DFT-r2SCAN run on Ag2AuIn (space group F-43m) finished: energy of formation = -0.11 eV/atom
DFT-HSE06 run on In3Ga2P3Bi2 (space group R3m) finished: energy of formation = -0.13 eV/atom
DFT-PBEsol run on In4PAs2Sb (space group R3m) finished: energy of formation = -0.14 eV/atom
DFT-r2SCAN run on LaSi4Ge (space group Cm) finished: energy of formation = -0.14 eV/atom
DFT-PBEsol run on Ca4SSe3 (space group Cmmm) finished: energy of formation = -2.09 eV/atom
r²SCAN+SOC run on MoW2H3 (space group Cmcm) finished: energy of formation = 0.14 eV/atom
r²SCAN+rVV10 run on Pb4Te2Br3Cl (space group Cm) finished: energy of formation = -0.94 eV/atom
PET-MAD-S 1.6+D3(BJ) (machine-learned potential) run on Fr2Li3I2Br3 (space group C2/m) finished: energy of formation = -1.86 eV/atom
DFT-PBEsol run on InGa3Sb4 (space group R3m) finished: energy of formation = -0.09 eV/atom
r²SCAN+SOC run on CaAu3B (space group P-6m2) finished: energy of formation = -0.12 eV/atom
r²SCAN+rVV10 run on Sc2YN3 (space group P-3m1) (remark: doubtful: it includes the strain energy of another functional's geometry) finished: energy of formation = -2.18 eV/atom
DFT-r2SCAN run on MgCd3S4 (space group P3m1) finished: energy of formation = -1.04 eV/atom
DFT (LDA) run on LaCO3F (space group P-62m) (remark: doubtful: it includes the strain energy of another functional's geometry) finished: energy of formation = -3.02 eV/atom
TPSS run on Ga4P2AsSb (space group P3m1) finished: energy of formation = -0.26 eV/atom
r²SCAN+rVV10 run on In5P2As3 (space group R3m) finished: energy of formation = -0.35 eV/atom
DFT-HSE06 run on Ga6PNSb4 (space group C222) finished: energy of formation = -0.10 eV/atom
DFT-r2SCAN run on Rb2LiIrBr6 (space group P-3m1) finished: energy of formation = -1.45 eV/atom
MACE-MPA-0 (machine-learned potential) run on In3Sn2PbSb3 (space group R3) finished: energy of formation = 0.01 eV/atom
SCAN run on Y6InBiO2 (space group Fm-3m) finished: energy of formation = -1.59 eV/atom
LAK run on Pb2SnSSe2 (space group I4mm) (remark: doubtful: it includes the strain energy of another functional's geometry) finished: energy of formation = -0.59 eV/atom
DFT-r2SCAN run on InAl3N3As (space group Pm) finished: energy of formation = -0.81 eV/atom
DFT-PBEsol run on Cs4Zn4AsP3 (space group Imm2) finished: energy of formation = -0.41 eV/atom
DFT-HSE06 run on Hf2CuH2 (space group I4/mmm) (remark: doubtful: it relaxed to a cell whose proportions differ from the given one's by over 8%) finished: energy of formation = -0.34 eV/atom
SOGGA11 run on Rh2AgGa3 (space group P4/mmm) (remark: doubtful: it relaxed to a cell whose proportions differ from the given one's by over 8%) finished: energy of formation = -0.38 eV/atom
DFT-r2SCAN run on Sn2Hg3Se2Te3 (space group R3m) finished: energy of formation = -0.18 eV/atom
DFT-PBEsol run on InGa4As4Sb (space group Imm2) finished: energy of formation = -0.23 eV/atom
DFT-HSE06 run on A15 Nb3Ir finished: energy of formation = -0.55 eV/atom
rVV10 run on Nb2Mo2Se5Te3 (space group P3m1) finished: energy of formation = -0.50 eV/atom
DFT-PBEsol run on ZrNb2Si6 (space group C222) finished: energy of formation = -0.66 eV/atom
optB88-vdW run on SnHgS2 (space group C2) finished: energy of formation = -0.35 eV/atom
DFT-r2SCAN run on WMoN (space group P4/nmm) finished: energy of formation = -0.18 eV/atom
DFT-r2SCAN run on Sr2ScO3Cl (space group P4/nmm) finished: energy of formation = -3.33 eV/atom